At the DFT (r2SCAN) level, CaPtAl (Pnma) shows a density of 7.31 g/cm³, an energy above competing phases of -17 meV/atom, a cohesive energy of 4.82 eV/atom and a states at Fermi level of 0.42 per eV per atom. At the DFT-PBEsol level, Ti3SiN2 (P63/mmc) shows a density of 4.98 g/cm³, an energy above competing phases of 12 meV/atom and a states at Fermi level of 0.38 per eV per atom. At the DFT (LDA) level, ScHf₅N₄ (No. 12) shows a density of 12.42 g/cm³, an energy above competing phases of 58 meV/atom and a states at Fermi level of 0.44 per eV per atom. At the DFT (r2SCAN) level, TaB (I41/amd) shows a density of 14.18 g/cm³, a cohesive energy of 7.94 eV/atom and a states at Fermi level of 0.22 per eV per atom. As measured, TaB (orthorhombic, Cmcm) has a density of 14.2 g/cm³ (298 K). At the DFT (r2SCAN) level, ScTi₄N (No. 15) shows a density of 4.31 g/cm³, an energy above competing phases of 74 meV/atom, a cohesive energy of 5.24 eV/atom and a states at Fermi level of 0.83 per eV per atom. According to r2SCAN+rVV10, Nd₇Se₈ (No. 225) has a density of 6.55 g/cm³, an energy above competing phases of 0 meV/atom and a states at Fermi level of 0.36 per eV per atom. At the r2SCAN+rVV10 level, calcium metaniobate (No. 200) shows a density of 4.57 g/cm³, an energy above competing phases of 112 meV/atom and a cohesive energy of 6.71 eV/atom. Experiment gives CaNb2O6 (orthorhombic, Pbcn) a density of 4.78 g/cm³ (single crystal, X-ray density, X-ray diffraction). According to DFT (r2SCAN), Bi2InO4F (I-4m2) has a density of 8.03 g/cm³, an energy above competing phases of 78 meV/atom and a cohesive energy of 4.03 eV/atom. According to DFT (r2SCAN), Cr3Si-type Ti₃Pt has a density of 8.82 g/cm³, an energy above competing phases of -115 meV/atom, a cohesive energy of 5.63 eV/atom and a states at Fermi level of 0.71 per eV per atom. At the r2SCAN+U level, Cu₃Nb₂O₈ (No. 2) shows a density of 5.59 g/cm³ and an energy above competing phases of 16 meV/atom. At the DFT-PBEsol level, Fe64AgSi63 (Pm-3m) shows a density of 6.91 g/cm³, an energy above competing phases of 21 meV/atom and a states at Fermi level of 0.12 per eV per atom. According to DFT (r2SCAN), Ni₁₅Zn₄Ge (No. 123) has a density of 9.14 g/cm³, an energy above competing phases of 19 meV/atom, a cohesive energy of 4.11 eV/atom and a states at Fermi level of 0.63 per eV per atom.